Simulation summary

| Crystal | Case | Method | Remark | Electric quadrupole coupling constant C_Q of the O-17 nucleus [MHz] |
|---|---|---|---|---|
| amorphous InGaZnO₄ quenched at 3 K/ps | O atom (bonded to 3 In and 1 Zn at 1.95 to 2.32 Å), defect-free, quenched sample 2 | LAK on r2SCAN geometries | such values missed their lab check; a learned potential made the glass | 1.28 |